rev-vdW-DF2 on r²SCAN+rVV10 geometries gives one Ar atom in TiO₂ (amorphous) (at one cell's lowest site, centred 2.11 Å from the nearest atom of the undisturbed glass, closest contact Ar to O 2.61 Å) (remark: not checked against measurements; a learned potential made the glass) an E_sol (vs. free gas, < 0 if bound) of 1.28 eV.

HSE06 on r²SCAN geometries predicts that an Co atom dissolved interstitially in amorphous Si₂N₂O (charge +1, Fermi level at mid-gap, mean over cells' lowest sites) (remark: not checked against measurements; a learned potential made the glass; the guest binds to a flaw of the glass in some cells) has a solution energy relative to a free Co atom of -2.00 eV.

RPBE on r²SCAN geometries gives Ru on N's site in TaN (P-6m2) (rich limits set by the pure elements or spontaneous vacancies, ignoring other compounds) (remark: not checked against measurements; may not be converged with the cell's size) a solution energy of Ru under Ta-rich conditions, relative to bulk Ru of 7.96 eV and a solution energy of Ru under N-rich conditions, relative to bulk Ru of 9.84 eV.

RPBE on r²SCAN geometries predicts that an Ru atom dissolved interstitially in amorphous Ru₄₆W₂₈N₂₆ (relaxed from the largest voids, mean over sites) (remark: not checked against measurements; a learned potential made the glass; the glass settled further at some sites) has a formation energy in the Ru-rich limit (bulk Ru reference) of 0.95 eV.

optB86b-vdW on r²SCAN geometries predicts that Ru incorporated on the Ir sublattice in IrO₂ (iridium dioxide) (#136) (remark: not checked against measurements) has a dissolution energy of Ru with elemental bulk Ru and Ir as reference states of -0.83 eV.

PBEsol on r²SCAN geometries gives an Al atom inserted into amorphous SiOCN containing 11% H (charge +2, Fermi level at mid-gap, mean over cells' lowest sites) (remark: not checked against measurements; the glass is a bond-switching model; charge or spin leaves the guest in some cells) a formation energy in the Al-rich limit (bulk Al reference) of 2.85 eV and a solution energy relative to a free Al atom of -0.96 eV.

HSE06 on r²SCAN geometries predicts that an Ir atom dissolved interstitially in amorphous HfSiO₄ (charge +2, Fermi level at mid-gap, mean over cells' lowest sites) (remark: not checked against measurements; a learned potential made the glass) has a solution energy relative to a free Ir atom of -2.84 eV.

r²SCAN+rVV10 on rescaled r²SCAN geometries gives the I interstitial in W (wolfram) (#229) (most stable site, I next to 9 W, host W displaced off the lattice sites, I taken from HI with release of H2) (remark: not checked against measurements; the small cell strains the interstitial, raising its energy) an E_sol (no ZPE) of 14.73 eV and a ZPE-corrected solution energy (ZPE from r2SCAN) of 14.77 eV.